{"formula": "a-InGaZnO4 cooled at a rate of 270 × 10¹² K/s", "case": "O atom (bonded to 2 Ga and 1 Zn at 1.83 to 1.97 Å), no defects, quench #7", "xc": "DFT-r2SCAN", "remark": "such values missed their lab check; a learned potential made the glass", "NQCC C_Q for ¹⁷O [MHz]": 4.55, "electric field gradient asymmetry parameter": 0.72}
{"formula": "amorphous InGaZnO_x (In/Ga/Zn molar ratio 10/1/1)", "case": "O atom (bonded to 3 In and 1 Zn; 3.44 Å from the defect) at interstitial H (charge -1; as a hydroxyl; nearest metals In at 2.5 Å, In at 2.6 Å, In at 2.8 Å, In at 2.8 Å and Zn at 3.4 Å)", "xc": "LAK on r2SCAN geometries", "remark": "such values missed their lab check; a learned potential made the glass; it may ionize in a larger cell; metals trap two of the electrons, and in HSE06 such forms are almost never as stable as charge +1", "NQCC C_Q for ¹⁷O [MHz]": -2.78}
{"formula": "amorphous InGaZnO_x (In/Ga/Zn molar ratio 4/2/3)", "case": "O atom (bonded to 2 Ga and 2 Zn at 1.84 to 2.17 Å), no defects, quench #1", "xc": "DFT-r2SCAN", "remark": "such values missed their lab check; a learned potential made the glass", "NQCC C_Q for ¹⁷O [MHz]": -2.57, "electric field gradient asymmetry parameter": 0.64}